Relaxed structures from a DFT study of Ga on As's site next to S on As's site in GaAs (F-43m)

They can include metastable forms and reference structures, such as a clean host or a free molecule. Learned potentials proposed many of the starting structures, and made any amorphous part.

A periodic cell (As126Ga129S, net moment 1 μB), relaxed in r2SCAN:
256
Lattice="-11.3357 11.3357 11.3357 11.3357 -11.3357 11.3357 11.3357 11.3357 -11.3357" pbc="T T T"
Ga 11.332 8.502 -8.504
Ga 8.5 11.334 -8.501
As 7.086 7.087 -7.085
As 12.749 7.085 -7.085
As 9.919 9.92 -7.085
Ga 16.988 5.67 -5.667
Ga 8.502 8.502 -5.669
Ga 14.165 8.503 -5.668
Ga 8.502 14.165 -5.668
As 9.918 7.087 -4.251
As 7.083 9.918 -4.254
As 7.084 15.584 -4.254
As 7.083 4.252 -4.248
As 4.252 7.083 -4.25
As 15.582 7.086 -4.249
Ga 5.688 2.83 -2.812
Ga 2.821 5.698 -2.817
Ga 8.5 5.667 -2.837
Ga 14.165 5.656 -2.845
Ga 5.666 8.503 -2.835
Ga 11.333 8.503 -2.832
Ga 2.833 11.335 -2.833
Ga 8.501 11.333 -2.837
Ga 5.658 14.169 -2.846
Ga 2.841 17.004 -2.83
As 1.421 1.419 -1.419
As 7.101 1.415 -1.397
As 18.423 1.421 -1.416
As 9.917 4.248 -1.418
As 15.592 4.25 -1.425
As 4.246 4.256 -1.422
As 1.413 7.104 -1.395
As 7.083 7.085 -1.419
As 12.75 7.068 -1.435
As 4.249 9.92 -1.416
As 9.918 9.925 -1.414
As 1.416 12.753 -1.417
As 7.067 12.751 -1.437
As 4.258 15.585 -1.409
As 1.421 18.415 -1.41
Ga 0.003 0.005 -0.002
Ga 5.67 0 0.002
Ga 11.336 -0.002 0.001
Ga 17.003 -0.002 0
Ga 2.835 2.838 -0.002
Ga 8.511 2.833 0.01
Ga 14.172 2.833 -0.004
Ga -0.001 5.675 0.011
Ga 5.663 5.67 -0.002
Ga 11.335 5.664 -0.006
Ga 17.001 5.666 0.004
Ga 2.833 8.516 0.014
Ga 8.503 8.5 -0.004
Ga 14.163 8.482 -0.022
Ga 5.669 11.335 -0.003
Ga 2.833 14.17 0.001
Ga 8.488 14.163 -0.036
Ga -0.004 17.002 0.002
As 1.416 -1.417 1.416
As 7.088 -1.417 1.422
As 18.419 -1.418 1.416
As -1.416 1.415 1.419
As 4.251 1.417 1.416
As 9.927 1.417 1.423
As 15.587 1.416 1.416
As 1.418 4.252 1.419
As 7.082 4.251 1.415
As 12.756 4.251 1.413
As -1.419 7.088 1.423
As 4.25 7.089 1.42
As 9.916 7.078 1.412
As 1.415 9.928 1.426
As 7.084 9.918 1.414
As 12.764 9.891 1.386
As 4.252 12.752 1.416
As 1.414 15.584 1.418
As 4.25 18.419 1.421
Ga 5.666 -2.831 2.83
Ga 11.336 -2.829 2.836
Ga 2.835 -0.001 2.832
Ga 8.502 0.005 2.836
Ga 14.169 -0.003 2.834
Ga 0.004 2.831 2.836
Ga 5.667 2.835 2.832
Ga 11.341 2.837 2.835
Ga 17.001 2.833 2.837
Ga -2.829 5.663 2.839
Ga 2.834 5.671 2.836
Ga 8.502 5.665 2.83
Ga 14.17 5.672 2.831
Ga -0.002 8.506 2.839
Ga 5.67 8.504 2.833
Ga 11.346 8.499 2.811
Ga 2.834 11.341 2.839
Ga 8.519 11.338 2.809
Ga -0.007 14.169 2.833
Ga 5.66 14.173 2.832
Ga 2.828 17.004 2.834
As 15.576 -1.429 4.249
As 12.754 1.418 4.25
As 7.085 7.083 4.248
As 12.756 7.089 4.248
As 9.927 9.918 4.234
As 7.106 12.767 4.23
As -1.424 15.585 4.25
As 7.081 -4.246 4.267
As 4.252 -1.418 4.253
As 9.92 -1.412 4.252
As 1.421 1.415 4.252
As 7.084 1.42 4.252
As 18.416 1.412 4.251
As -1.412 4.246 4.253
As 4.251 4.252 4.251
As 9.92 4.253 4.252
As 15.585 4.253 4.25
As -4.243 7.076 4.251
As 1.42 7.091 4.253
As -1.423 9.922 4.251
As 4.262 9.93 4.252
As 1.412 12.754 4.25
As 4.246 15.586 4.251
Ga 11.347 -5.656 5.695
Ga 14.16 -2.85 5.672
Ga 8.5 -2.817 5.671
Ga 0.001 0 5.668
Ga 5.665 0.005 5.669
Ga 11.338 0.004 5.669
Ga 16.996 -0.008 5.666
Ga 2.835 2.835 5.669
Ga 8.502 2.837 5.669
Ga 14.167 2.837 5.666
Ga -5.666 5.667 5.667
Ga 0.003 5.669 5.669
Ga 5.668 5.668 5.669
Ga 11.343 5.672 5.664
Ga -2.838 8.503 5.668
Ga 2.84 8.509 5.669
Ga 8.507 8.5 5.66
Ga -0.006 11.337 5.667
Ga 5.683 11.349 5.669
Ga 11.353 11.299 5.677
Ga -2.845 14.166 5.667
Ga 2.828 14.166 5.666
Ga -0.006 17.002 5.666
As 7.092 -7.067 7.079
As 12.759 -7.067 7.107
As 9.901 -4.253 7.082
As 1.417 -1.416 7.087
As 7.082 -1.411 7.087
As 12.751 -1.419 7.083
As -1.416 1.416 7.084
As 4.249 1.418 7.088
As 9.92 1.42 7.085
As 15.578 1.415 7.078
As 1.419 4.252 7.085
As 7.082 4.252 7.088
As 12.755 4.253 7.088
As -7.081 7.08 7.087
As -1.416 7.088 7.081
As 4.254 7.087 7.085
As 9.924 7.088 7.082
As -4.255 9.92 7.084
As 1.417 9.924 7.081
As 7.096 9.924 7.079
As -1.423 12.749 7.087
As -7.056 12.77 7.116
As 4.253 12.754 7.082
As 1.411 15.579 7.078
Ga 11.344 -8.481 8.514
Ga 8.501 -5.665 8.52
Ga 5.665 -2.831 8.503
Ga 11.34 -2.834 8.503
Ga 2.832 0.001 8.508
Ga 8.502 0.005 8.503
Ga 0.003 2.831 8.502
Ga 5.662 2.836 8.51
Ga 11.336 2.837 8.503
Ga -2.833 5.668 8.493
Ga 2.837 5.666 8.505
Ga 8.502 5.67 8.5
Ga -5.667 8.503 8.502
Ga 0 8.506 8.496
Ga 5.672 8.504 8.5
Ga 11.342 8.496 8.507
Ga -8.481 11.344 8.501
Ga -2.838 11.328 8.507
Ga 2.835 11.335 8.502
Ga 8.504 11.353 8.491
Ga -0.005 14.165 8.5
Ga 5.673 14.165 8.497
As 9.916 -7.082 9.932
As 7.081 -4.247 9.923
As 4.25 -1.418 9.919
As 9.916 -1.419 9.915
As 1.414 1.417 9.924
As 7.083 1.417 9.919
As 4.239 4.245 9.932
As -1.419 4.254 9.908
As 9.915 4.252 9.92
As -4.248 7.082 9.918
As 1.418 7.094 9.908
As 7.084 7.085 9.918
As -7.081 9.916 9.925
As -1.416 9.91 9.926
As 4.252 9.918 9.918
As 9.923 9.93 9.907
As 1.417 12.751 9.917
Ga 8.5 -8.5 11.345
Ga 8.499 -2.829 11.342
Ga 5.657 0.008 11.342
Ga 11.333 0.001 11.336
Ga 8.493 2.836 11.338
Ga -5.66 5.674 11.343
Ga 0.01 5.666 11.317
Ga 5.665 5.663 11.338
Ga -8.5 8.503 11.337
Ga -2.838 8.493 11.344
Ga 2.837 8.495 11.337
Ga 8.501 8.508 11.328
Ga 0.001 0.003 11.351
Ga 2.822 2.824 11.366
As 4.252 -4.25 12.749
As -1.447 1.452 12.73
As 9.914 7.087 12.749
As 7.083 -7.085 12.757
As 7.079 -1.416 12.752
As 4.228 1.39 12.77
As 9.913 1.416 12.751
As -4.238 4.239 12.759
As 7.072 4.244 12.759
As 1.375 4.255 12.758
As -1.403 7.072 12.761
As 4.244 7.075 12.758
As 1.419 9.916 12.751
Ga 5.673 -2.841 14.177
Ga 2.747 -0.008 14.214
Ga 8.491 0.003 14.172
Ga 0.015 2.766 14.216
Ga 5.637 2.825 14.176
Ga 2.836 5.629 14.168
Ga -2.859 5.695 14.166
Ga 8.493 5.665 14.166
Ga 5.665 8.494 14.168
As 4.256 -1.424 15.565
As 7.073 1.415 15.588
Ga 1.444 1.46 15.597
As 4.236 4.235 15.617
S -1.468 4.305 15.596
As 1.405 7.063 15.569
Ga 2.855 -2.832 16.993
Ga 5.648 -0.002 17.005
Ga -2.841 2.839 17.01
Ga 2.792 2.783 17.039
Ga 5.664 5.662 16.996
As 1.438 -1.428 18.432
As -1.386 1.441 18.4

A periodic cell (As126Ga129S, charge -1), relaxed in r2SCAN:
256
Lattice="-11.3357 11.3357 11.3357 11.3357 -11.3357 11.3357 11.3357 11.3357 -11.3357" pbc="T T T"
Ga 8.501 11.337 -8.503
As 7.1 7.098 -7.086
As 12.75 7.085 -7.085
As 9.925 9.925 -7.086
Ga 16.99 5.668 -5.663
Ga 8.51 8.509 -5.671
Ga 14.165 8.503 -5.666
Ga 8.501 14.166 -5.666
As 4.251 7.077 -4.25
As 7.083 9.916 -4.252
As 7.083 15.585 -4.253
As 7.081 4.251 -4.248
As 9.918 7.086 -4.25
As 15.582 7.086 -4.248
Ga 8.498 5.664 -2.838
Ga 14.162 5.659 -2.84
Ga 5.663 8.498 -2.837
Ga 11.332 8.502 -2.83
Ga 2.833 11.332 -2.834
Ga 8.502 11.33 -2.833
Ga 5.661 14.167 -2.842
Ga 2.843 17.009 -2.828
As 7.099 1.414 -1.4
As 12.752 1.416 -1.417
As 18.407 1.419 -1.4
As 9.917 4.249 -1.416
As 4.243 4.252 -1.428
As 15.59 4.252 -1.421
As 1.414 7.097 -1.4
As 7.082 7.083 -1.419
As 12.751 7.072 -1.429
As 4.249 9.918 -1.416
As 9.919 9.924 -1.411
As 7.07 12.75 -1.432
As 1.417 12.752 -1.417
As 4.26 15.586 -1.408
As 1.419 18.406 -1.4
Ga 11.336 -0.003 0.002
Ga 16.994 0.002 0.01
Ga 2.83 2.832 -0.011
Ga 8.508 2.831 0.008
Ga 14.169 2.836 0
Ga -0.004 5.671 0.006
Ga 5.658 5.665 -0.008
Ga 11.331 5.669 -0.001
Ga 16.997 5.671 0.009
Ga 2.831 8.511 0.01
Ga 8.502 8.499 -0.001
Ga 14.153 8.495 -0.007
Ga -0.002 11.336 0
Ga 5.671 11.331 0
Ga 8.5 14.15 -0.022
Ga 2.836 14.169 0.002
Ga 0.002 16.996 0.008
As 7.087 -1.419 1.421
As 18.419 -1.416 1.417
As -1.416 1.416 1.415
As 4.25 1.416 1.412
As 9.926 1.417 1.424
As 15.579 1.418 1.425
As 1.417 4.249 1.415
As 7.081 4.25 1.413
As 12.754 4.256 1.417
As -1.419 7.086 1.423
As 4.249 7.086 1.417
As 9.92 7.085 1.418
As 1.415 9.925 1.425
As 7.087 9.919 1.418
As 4.255 12.751 1.418
As 1.416 15.578 1.424
Ga 11.337 -2.835 2.839
Ga 2.835 -0.002 2.829
Ga 8.502 0.002 2.836
Ga 14.166 -0.003 2.839
Ga 0.002 2.831 2.833
Ga 5.665 2.833 2.829
Ga 11.339 2.839 2.836
Ga 16.999 2.836 2.839
Ga -2.832 5.665 2.841
Ga 2.832 5.667 2.833
Ga 8.499 5.669 2.828
Ga 14.166 5.681 2.837
Ga -0.003 8.505 2.839
Ga 5.672 8.5 2.832
Ga 11.334 8.523 2.829
Ga 2.836 11.339 2.839
Ga 8.537 11.322 2.825
Ga -0.006 14.165 2.836
Ga 5.668 14.167 2.839
Ga 2.831 17.002 2.836
Ga 0 19.839 2.829
As 4.244 4.244 4.249
As 7.07 7.069 4.25
As 7.113 12.763 4.234
As 7.083 -4.25 4.268
As 4.253 -1.42 4.253
As 9.92 -1.415 4.252
As 15.575 -1.432 4.251
As 1.42 1.413 4.25
As 7.084 1.419 4.251
As 12.753 1.419 4.252
As 18.416 1.413 4.252
As -1.412 4.246 4.253
As 9.921 4.256 4.251
As 15.584 4.256 4.252
As -4.246 7.079 4.252
As 1.42 7.089 4.252
As 12.753 7.099 4.252
As -1.423 9.921 4.252
As 4.265 9.929 4.251
As 9.909 9.902 4.273
As 1.414 12.751 4.252
As -1.423 15.584 4.251
As 4.248 15.584 4.252
Ga 11.345 -5.672 5.696
Ga 14.159 -2.857 5.672
Ga 8.501 -2.821 5.673
Ga 0.003 0.001 5.67
Ga 5.666 0.004 5.67
Ga 11.339 0.003 5.668
Ga 16.996 -0.009 5.667
Ga 2.832 2.83 5.67
Ga 8.503 2.839 5.666
Ga 14.167 2.839 5.667
Ga -5.669 5.673 5.671
Ga 0.003 5.668 5.67
Ga 5.66 5.659 5.665
Ga 11.34 5.681 5.667
Ga -2.84 8.502 5.671
Ga 2.842 8.508 5.667
Ga 8.494 8.489 5.652
Ga -0.006 11.337 5.667
Ga 5.69 11.346 5.672
Ga -2.848 14.164 5.667
Ga 2.83 14.165 5.668
Ga 8.505 14.159 5.696
Ga -0.006 17.001 5.666
As 7.09 -7.07 7.082
As 9.903 -4.257 7.082
As 1.417 -1.416 7.089
As 7.082 -1.413 7.088
As 12.751 -1.422 7.082
As -1.416 1.415 7.087
As 4.249 1.417 7.089
As 9.925 1.421 7.08
As 15.579 1.415 7.079
As 1.418 4.249 7.087
As 7.082 4.251 7.086
As 12.756 4.257 7.088
As -1.417 7.086 7.083
As 4.252 7.085 7.084
As 9.918 7.088 7.087
As -4.256 9.92 7.083
As 1.418 9.926 7.079
As 7.092 9.918 7.085
As 12.73 9.904 7.1
As -1.424 12.748 7.088
As 9.926 12.739 7.085
As -7.071 12.775 7.1
As 4.255 12.754 7.082
As 1.412 15.579 7.08
Ga 8.5 -5.667 8.522
Ga 14.144 -5.656 8.503
Ga 5.662 -2.829 8.507
Ga 11.338 -2.839 8.503
Ga 2.832 0.001 8.513
Ga 8.51 0.006 8.496
Ga 0.005 2.828 8.508
Ga 5.667 2.836 8.506
Ga 11.339 2.84 8.501
Ga -2.831 5.664 8.499
Ga 2.838 5.667 8.502
Ga 8.505 5.671 8.498
Ga -5.669 8.502 8.502
Ga 0.002 8.508 8.494
Ga 5.671 8.506 8.499
Ga 11.351 8.492 8.512
Ga -2.84 11.326 8.508
Ga 2.836 11.336 8.502
Ga 8.489 11.361 8.503
Ga -5.659 14.154 8.512
Ga -0.007 14.165 8.501
Ga 5.672 14.166 8.503
As 9.92 -7.087 9.926
As 7.08 -4.247 9.925
As 4.251 -1.418 9.924
As 9.916 -1.421 9.915
As 1.416 1.417 9.93
As 7.097 1.418 9.906
As 4.245 4.25 9.925
As -1.418 4.251 9.914
As 9.92 4.251 9.919
As -4.248 7.081 9.92
As 1.419 7.099 9.904
As 7.086 7.086 9.917
As -7.087 9.92 9.917
As -1.417 9.908 9.928
As 4.251 9.919 9.92
As 9.917 9.926 9.907
Ga 8.498 -8.499 11.342
Ga 8.497 -2.828 11.345
Ga 5.673 0.016 11.329
Ga 8.5 2.837 11.334
Ga -5.654 5.669 11.349
Ga 0.019 5.668 11.314
Ga 5.67 5.667 11.335
Ga -8.498 8.501 11.333
Ga -2.836 8.487 11.349
Ga 2.838 8.498 11.335
Ga 8.504 8.51 11.328
Ga -5.668 11.331 11.333
Ga 0.003 -0.002 11.361
Ga 2.835 2.83 11.361
As 1.436 -1.426 12.744
As -1.432 1.448 12.746
As 4.259 1.397 12.744
As 1.386 4.265 12.746
As 9.918 7.088 12.749
As -9.918 9.919 12.748
As 7.083 -7.084 12.758
As 4.249 -4.244 12.753
As 7.077 -1.416 12.753
As 9.913 1.414 12.752
As -4.231 4.235 12.764
As 7.083 4.249 12.753
As -7.084 7.082 12.756
As -1.402 7.064 12.765
As 4.249 7.081 12.754
As 1.418 9.914 12.754
Ga 5.662 -2.829 14.188
Ga 8.488 0.003 14.173
Ga 2.761 0.072 14.206
Ga 0.083 2.75 14.215
Ga 5.646 2.835 14.165
Ga 2.847 5.632 14.161
Ga -2.847 5.68 14.182
Ga 8.5 5.669 14.164
Ga -5.668 8.501 14.167
Ga 5.669 8.497 14.167
As 4.24 -1.407 15.56
Ga 1.417 1.416 15.636
As 7.07 1.416 15.587
S -1.463 4.296 15.605
As 4.267 4.26 15.608
As 1.405 7.055 15.57
Ga 2.835 -2.805 17.004
Ga 0.047 0.025 16.956
Ga 5.638 -0.002 17.004
Ga 2.809 2.786 16.956
Ga 5.68 5.675 16.988
As 4.249 -4.246 18.419
As 1.429 4.243 18.42
Ga 2.836 -0.003 19.811
Ga -0.004 2.837 19.827
As 1.418 1.415 21.243
Ga 0.001 0.003 22.66
